Computed values

PBEsol ΔSCF on r2SCAN geometries predicts that substitutional Ir on the Hf site (Ir_Hf) in monoclinic hafnia in P2_1/c (charge -1, atom: Hf with 7 O at 2.04 to 2.28 Å, 3.6 Å from the defect) (remark: such values missed their lab check, which had only other elements; the frozen core may make Hf's shifts 10 to 20% too large) has a Hf 4f BE shift vs. pristine crystal of -0.45 eV.
PBEsol ΔSCF on r2SCAN geometries predicts that substitutional P on the Si site (P_Si) in zircon-type hafnium silicate (charge +1, atom: Hf with 8 O at 2.10 to 2.35 Å, 3.0 Å from the defect) (remark: such values missed their lab check, which had only other elements; the frozen core may make Hf's shifts 10 to 20% too large) has a Hf 4f BE shift vs. pristine crystal of 0.44 eV.